Mo in an interstitial position in B₄C (Cm) was studied in r2SCAN, where its shortest Mo–B separation, defect charge +2 equals 1.94 angstrom, its shortest Mo–B separation, defect charge +1 equals 1.94 angstrom, its shortest Mo–B separation, defect charge 0 equals 1.95 angstrom, its shortest Mo–B separation, defect charge -1 equals 1.97 angstrom and its shortest Mo–B separation, defect charge -2 equals 1.97 angstrom.